{"compound": "lead sulfide (PbS2)", "space_group": "I4/mcm", "method": "DFT-HSE06", "calculated band gap [eV]": 0.45}